formula & space group & case & method & surface energy per unit area [J/m2] \\
\hline
HgHf2 & #139 & (105) slab & r2SCAN meta-GGA & 1.7 \\